Relaxed structures from a DFT study of interstitial O near the interface of amorphous HfO2 on amorphous InGaZnO4

They can include metastable forms and reference structures, such as a clean host or a free molecule. Learned potentials proposed many of the starting structures, and made any amorphous part.

A periodic cell (Ga40Hf80In40O321Zn40), relaxed in HSE06:
521
Lattice="11 11 0 -11 11 0 0 0 26.3517" pbc="T T T"
O 7.858 12.036 0.045
O -3.119 12.069 0.046
O -4.933 8.412 0.101
O 6.021 8.413 0.177
In 1.713 9.325 0.245
In -9.277 9.334 0.253
O 4.371 5.736 0.437
O 4.369 16.732 0.424
O -5.817 11.09 0.468
O 5.2 11.08 0.456
Ga 0.88 4.349 0.727
O -7.561 8.29 0.66
O 3.418 8.284 0.675
Ga 0.877 15.353 0.707
In -1.51 2.178 0.875
O -0.608 5.617 0.883
In -1.471 13.172 0.876
O -0.597 16.636 0.869
Zn -5.769 13.032 0.996
Zn 5.238 13.026 0.998
O 0.182 7.987 1.133
O 0.179 18.99 1.106
O -3.342 9.801 1.513
Zn -4.032 7.482 1.582
Zn 6.957 7.479 1.635
O 7.637 9.794 1.565
O -3.811 5.419 1.677
O -3.813 16.422 1.692
In -6.155 9.573 1.813
In 4.833 9.57 1.823
In -1.305 9.553 1.869
O -10.257 10.304 1.865
O 0.736 10.309 1.855
In -9.12 12.048 1.927
In 1.879 12.051 1.9
In -1.307 20.546 1.865
O 0.817 2.878 2.017
O 1.844 5.397 1.984
O 0.785 13.864 1.985
O 1.849 16.383 1.97
Zn -3.728 11.608 2.062
Zn 7.27 11.606 2.096
Ga -1.996 5.522 2.218
In 3.632 6.611 2.202
O -7.345 13.148 2.206
O 3.652 13.154 2.195
Ga -1.989 16.524 2.201
In 3.631 17.615 2.187
O -2.231 7.454 2.313
O -2.229 18.453 2.328
O -4.387 13.431 2.363
O 6.625 13.436 2.354
Ga 0.637 17.774 2.437
Ga 0.646 6.785 2.471
O -1.755 3.682 2.626
O -1.754 14.682 2.611
O -1.752 11.91 2.662
O 9.249 11.913 2.658
O -5.652 7.753 2.772
O 5.332 7.756 2.809
O -7.793 10.444 2.824
O 3.199 10.458 2.813
Zn 2.935 3.774 2.903
Zn 2.95 14.786 2.887
Zn -4.817 15.222 2.914
Zn 6.19 15.224 2.905
O 1.976 7.845 3.125
O 1.971 18.833 3.096
O -5.142 10.85 3.396
O 5.839 10.86 3.406
O 4.49 4.891 3.47
O 4.501 15.903 3.462
O -0.541 5.941 3.635
Ga -9.366 9.618 3.567
Ga 1.634 9.633 3.57
O -0.536 16.933 3.621
Zn -6.761 11.933 3.708
Zn 4.221 11.943 3.712
In 0.101 3.863 3.795
Zn -2.839 13.468 3.824
Zn 8.168 13.472 3.847
In 0.105 14.859 3.78
O -0.727 9.305 3.927
O -0.722 20.304 3.924
O -9.783 11.613 4.103
O 1.217 11.609 4.1
O -3.35 5.989 4.537
In -1.903 7.604 4.518
In -1.902 18.602 4.517
O 1.986 4.016 4.597
In -0.813 11.38 4.593
In 10.187 11.374 4.59
O 1.994 15.017 4.577
O -3.357 17 4.552
In -5.22 7.181 4.736
In 5.776 7.19 4.767
Ga -4.162 10.377 4.849
Ga 6.832 10.38 4.849
O 3.672 17.849 4.947
O 3.668 6.84 4.962
O -3.734 8.643 4.984
O 7.269 8.651 4.991
O -4.212 14.274 5.032
O 6.781 14.273 5.038
O -0.805 2.651 5.189
O -2.825 11.659 5.245
O 8.173 11.662 5.241
O -0.792 13.651 5.184
O -8.949 9.433 5.423
O 2.059 9.442 5.428
O -7.254 12.695 5.402
O 3.739 12.701 5.409
In 3.621 15.85 5.543
In 3.622 4.843 5.551
Ga -3.752 4.817 5.898
Ga -3.751 15.816 5.9
Ga -8.006 8.029 6.131
Ga 2.989 8.028 6.134
In -8.985 11.618 6.087
In 2.015 11.615 6.091
Zn -5.558 13.154 6.058
Zn 5.436 13.153 6.069
O -5.374 5.619 6.305
O -5.026 11.081 6.333
O 5.972 11.084 6.334
O -5.376 16.607 6.319
O -1.1 7.499 6.465
O -0.047 10.742 6.497
O -1.092 18.497 6.459
O -0.046 21.745 6.494
O -6.262 8.479 6.729
O 4.74 8.473 6.728
Zn 0.368 8.793 6.763
Zn 0.372 19.794 6.755
Ga -0.371 3.047 6.939
Ga -0.367 14.048 6.935
Ga -3.264 11.97 7.09
Ga 7.735 11.966 7.09
O 0.056 4.761 7.431
O -2.685 4.892 7.406
O 1.802 7.433 7.383
O 0.065 15.76 7.428
O -2.677 15.893 7.402
O 1.807 18.43 7.379
Ga -6.135 10.149 7.475
Ga 4.869 10.145 7.475
O 0.994 1.92 7.596
O 3.277 4.515 7.569
Ga -1.253 6.089 7.587
O 0.996 12.92 7.596
O 3.287 15.519 7.564
Ga -1.243 17.087 7.581
Zn -5.461 6.969 7.728
Zn 5.537 6.963 7.737
O -7.878 10.711 7.7
O 3.126 10.706 7.704
O -4.528 13.242 7.705
O 6.473 13.238 7.712
O -1.809 2.164 7.768
O -1.807 13.166 7.763
Zn 1.729 5.613 8.089
O -2.554 10.596 8.088
O 8.447 10.587 8.079
Zn 1.737 16.613 8.09
In -0.612 11.382 8.433
In 10.384 11.378 8.432
O -3.828 7.293 8.693
O 7.167 7.289 8.703
O 0.582 9.529 8.84
O 0.579 20.528 8.832
In -3.203 3.45 8.932
In -3.204 14.457 8.925
O -5.267 10.413 9.046
O 5.738 10.405 9.043
Zn 2.018 2.261 9.16
Zn 2.025 13.263 9.157
Ga 4.19 4.537 9.255
O 4.493 6.436 9.267
O -0.77 6.659 9.334
In -3.456 9.199 9.274
In 7.544 9.197 9.276
Ga -8.644 9.994 9.251
Ga 2.361 9.994 9.256
Ga 4.198 15.535 9.255
O 4.505 17.434 9.267
O -0.766 17.661 9.327
Zn -5.505 12.398 9.451
Zn 5.503 12.386 9.456
O -7.077 13.689 9.55
O 3.932 13.685 9.541
O -7.382 8.902 9.999
O 3.613 8.902 10.019
O -4.904 15.483 9.996
O 6.103 15.481 10.001
O 2.381 5.396 10.111
Ga -0.116 8.319 10.065
O 2.391 16.401 10.111
Ga -0.116 19.32 10.06
O -8.862 11.466 10.275
O 2.142 11.47 10.273
O -3.828 12.96 10.286
O 7.174 12.956 10.3
O -0.909 11.907 10.393
O 10.085 11.896 10.393
In -4.679 6.598 10.545
Ga 3.14 7.132 10.549
Ga 3.148 18.137 10.546
O -2.015 3.959 10.629
In 6.312 6.598 10.555
O -1.737 9.014 10.599
O -2.006 14.961 10.609
O -1.738 20.008 10.599
Ga -1.396 5.685 10.791
Ga -1.392 16.686 10.782
O 1.344 2.754 10.944
O 1.358 13.758 10.941
O 1.372 7.889 11.074
O -4.535 8.778 11.086
O 6.469 8.774 11.091
Ga -6.101 9.849 11.087
Ga 4.9 9.834 11.11
O 1.377 18.901 11.064
O -5.981 11.676 11.295
O 5.019 11.661 11.296
In -2.67 11.686 11.371
In 8.334 11.685 11.391
Ga 1.685 4.408 11.631
O -2.84 6.44 11.615
Zn -10.364 11.605 11.557
Zn 0.643 11.611 11.555
In -7.634 12.848 11.569
In 3.376 12.847 11.562
Ga 1.699 15.412 11.633
O -2.839 17.43 11.614
Zn -4.225 14.367 11.693
Zn 6.796 14.371 11.703
O -0.02 5.209 11.91
O -6.457 6.733 11.876
O 4.528 6.729 11.872
O -0.015 16.204 11.899
O 3.489 14.917 12.143
O 3.462 3.917 12.164
In -1.138 3.252 12.496
In -2.422 8.453 12.54
In -1.137 14.252 12.473
In -2.42 19.448 12.541
O 0.287 9.952 12.569
O 0.274 20.951 12.572
O -6.781 9.42 12.765
O 4.235 9.414 12.796
Ga 4.449 5.222 12.89
O -3.064 13.183 12.891
O 7.938 13.177 12.913
Ga 4.467 16.217 12.885
Ga 1.04 19.325 12.95
Ga 1.038 8.323 12.959
O -2.906 10.516 13.009
O 8.097 10.51 13.028
O -4.829 15.533 13.146
O -0.233 1.561 13.19
O -0.223 12.573 13.185
O 6.192 15.535 13.161
O -8.375 12.023 13.316
O 2.637 12.025 13.313
O -0.62 18.483 13.35
O -0.625 7.487 13.36
O 2.001 17.699 13.431
O 1.994 6.699 13.456
Zn -5.486 8.259 13.455
Zn 5.529 8.275 13.514
O 1.131 3.912 13.598
O 1.168 14.923 13.585
Zn -3.252 5.816 13.743
Zn -3.249 16.798 13.71
O 7.231 7.639 13.834
O -3.778 7.651 13.834
O -1.629 4.621 14.006
Zn -0.722 10.733 13.952
Zn 10.274 10.725 13.968
O -1.606 15.614 13.992
Hf 0.217 5.733 14.137
Zn -7.737 10.326 14.132
Zn 3.261 10.331 14.142
Hf 0.223 16.733 14.128
Hf 1.415 2.114 14.469
Hf 1.432 13.13 14.457
Hf -3.566 11.99 14.625
O 4.253 5.525 14.716
O 1.843 8.858 14.742
Hf 7.436 11.975 14.651
O 4.256 16.509 14.71
O 1.846 19.858 14.725
O -5.336 13.276 15.08
O 5.666 13.258 15.079
Hf 2.993 18.142 15.24
Hf 2.982 7.144 15.269
O -6.277 8.208 15.296
O 4.715 8.207 15.342
O -2.028 10.909 15.386
O 8.976 10.894 15.415
Hf 5.669 15.237 15.403
Hf -5.33 15.253 15.408
O -10.333 11.315 15.532
O 0.669 11.325 15.514
O -3.665 5.214 15.714
O -4.905 10.841 15.7
O 6.097 10.831 15.731
O -2.553 13.372 15.718
O -3.648 16.193 15.655
O 1.643 5.668 15.832
O 8.443 13.356 15.753
O -8.126 13.622 15.832
O 2.88 13.616 15.839
O 1.648 16.68 15.813
O 0.088 2.788 15.939
O -0.799 6.017 15.924
O 0.11 13.802 15.93
O -0.791 17.019 15.915
O -7.65 10.742 16.042
O 3.35 10.745 16.049
Hf -1.805 4.268 16.207
Hf -1.812 15.286 16.2
Hf -6.476 12.267 16.51
Hf 4.522 12.266 16.524
Hf -0.987 1.147 16.618
Hf -0.989 12.176 16.575
Hf -5.129 9.036 16.729
Hf -9.666 9.726 16.708
Hf 1.314 9.743 16.708
Hf 5.844 9.039 16.789
O -3.444 8.084 16.911
O 7.527 8.063 16.945
O 2.404 7.859 17.137
O -0.186 8.271 17.14
O 2.443 18.863 17.103
O -0.166 19.252 17.145
O 5.371 15.247 17.33
O -5.603 15.303 17.345
Hf 0.622 17.402 17.45
Hf 1.765 3.365 17.461
Hf 0.596 6.416 17.455
Hf 1.759 14.335 17.474
O -0.124 4.33 17.661
O -0.116 15.344 17.651
O -0.527 10.617 17.823
O 10.482 10.579 17.847
O -5.864 7.386 17.873
O 5.099 7.417 17.932
O -2.683 4.579 17.977
O -5.162 12.468 18.027
O 5.853 12.454 18.043
O -2.694 15.657 17.966
Hf -4.227 6.077 18.14
Hf -1.946 8.772 18.142
Hf -1.937 19.75 18.144
O -7.528 13.297 18.245
Hf -4.253 17.124 18.197
O -8.725 10.243 18.348
O 2.26 10.259 18.345
O -1.65 13.027 18.292
O 3.474 13.269 18.253
O -1.665 1.928 18.356
O 2.1 5.154 18.548
O -5.858 9.901 18.481
O 5.095 9.923 18.528
O 2.11 16.119 18.539
O 1.04 1.981 18.619
O -3.023 10.43 18.566
O 7.969 10.386 18.59
O 1.039 12.947 18.635
Hf -7.377 8.467 18.968
Hf 3.526 8.5 19.015
Hf -5.792 14.213 19.146
O -2.873 7.169 19.18
Hf 5.219 14.194 19.15
O -2.861 18.207 19.212
Hf -1.16 3.727 19.316
O -0.413 6.125 19.321
Hf -1.186 14.851 19.32
O -0.412 17.117 19.338
Hf -1.346 11.47 19.627
O 1.739 18.703 19.597
O -5.133 5.251 19.683
O 1.646 7.768 19.681
Hf 6.305 11.247 19.735
Hf -4.682 11.253 19.735
Hf 9.679 11.353 19.706
Hf 2.544 11.839 19.676
Hf -8.445 11.85 19.657
O -5.157 16.291 19.726
O -1.033 8.926 19.983
O -0.987 19.927 20.009
O -4.159 13.504 20.138
O 6.84 13.461 20.175
Hf 1.373 5.769 20.372
O -6.442 12.269 20.353
O 4.542 12.266 20.365
Hf 1.386 16.743 20.367
O -10.4 11.15 20.544
O -2.343 4.735 20.555
O -6.691 7.569 20.63
O -7.954 9.891 20.576
O 2.933 9.916 20.62
O 0.48 11.185 20.613
O -2.36 15.846 20.579
O 0.428 4.021 20.712
O 4.218 7.588 20.663
O 0.439 15.016 20.711
O -1.272 2.139 20.798
O -1.333 13.249 20.758
O -6.825 14.821 20.795
O 4.177 14.819 20.787
Hf -1.746 6.667 20.903
O -2.886 11.19 20.923
Hf 0.984 20.101 20.919
Hf 0.761 9.125 21.033
O 8.093 11.07 20.972
Hf -1.745 17.8 20.958
O -4.988 9.918 21.412
O 5.864 9.939 21.439
O -8.718 12.991 21.376
O 2.257 12.996 21.376
Hf 4.661 5.715 21.61
Hf 4.678 16.708 21.582
Hf -3.496 3.539 21.737
O 0.152 7.011 21.745
Hf -3.479 14.551 21.704
O 0.23 18.057 21.704
O 7.7 7.819 21.814
Hf 0.406 2.254 21.901
O -3.082 7.822 21.855
Hf 0.364 13.238 21.865
O 2.53 5.914 21.992
O 2.562 16.913 21.972
Hf -6.769 9.211 22.246
O -4.485 5.208 22.281
Hf 4.084 9.2 22.266
Hf -6.872 13.322 22.317
Hf 4.107 13.321 22.313
O -4.498 16.187 22.313
Hf -3.076 9.777 22.375
Hf 7.625 9.761 22.459
O -0.425 20.773 22.472
O 2.034 8.676 22.61
O -0.923 9.555 22.575
O 2.178 19.651 22.551
O -6.952 11.213 22.834
O 3.978 11.212 22.848
O -2.046 5.649 22.869
O -4.836 13.417 22.858
O 6.145 13.397 22.875
O -2.02 16.747 22.869
O -5.888 7.383 23.08
O 5.024 7.372 23.09
O -1.392 19.888 23.059
O 4.141 4.279 23.214
O -2.311 13.963 23.246
O 4.155 15.273 23.202
O -2.322 2.925 23.26
Hf 1.557 17.972 23.424
O 0.598 0.881 23.49
O 0.394 3.434 23.534
Hf 1.519 6.94 23.453
O 0.596 11.826 23.452
O 0.386 14.399 23.513
Hf -3.747 6.732 23.555
Hf -3.768 17.71 23.555
O -2.487 11.132 23.999
O 8.503 11.136 23.957
O -3.735 8.777 24.099
O 7.126 8.724 24.188
O -7.748 13.105 24.291
O 3.25 13.117 24.295
Hf -1.315 15.457 24.343
Hf -1.314 4.426 24.352
Hf -0.608 10.428 24.377
Hf 10.363 10.447 24.419
O -7.009 9.264 24.499
O 3.928 9.266 24.515
O 6.116 11.265 24.531
O 0.085 6.03 24.606
O -4.885 11.33 24.576
Hf -3.696 13.012 24.566
Hf 7.306 12.97 24.561
O 0.114 17.045 24.578
O 2.948 6.347 24.709
O 2.973 17.34 24.675
O -5.103 5.84 24.884
O 0.606 8.639 24.903
Hf -6.88 11.236 24.863
Hf 4.108 11.239 24.864
O -5.118 16.853 24.895
O 0.642 19.676 24.904
Hf 1.204 2.07 25.026
Hf 1.189 13.082 24.99
Hf 3.998 4.371 25.178
Hf 4 15.359 25.163
O -2.51 6.341 25.265
Hf -6.413 7.422 25.317
Hf 4.574 7.433 25.324
O -2.499 17.336 25.265
O -2.751 3.567 25.628
O -2.76 14.61 25.604
O -5.439 14.085 25.732
O 5.557 14.066 25.726
Hf -3.727 10.038 25.778
Hf 7.233 10.016 25.838
Hf -0.841 18.314 25.817
O -0.229 0.803 25.938
Hf -0.853 7.287 25.867
O -1.704 9.258 25.887
O 9.27 9.271 25.937
O -0.213 11.828 25.915
O -0.265 14.364 25.923
O -0.256 3.339 25.952
O 2.26 3.711 26.005
O 2.253 14.704 25.989
O -8.628 11.396 26.124
O 2.372 11.383 26.118
Zn -4.14 4.808 26.228
Zn -4.144 15.829 26.24
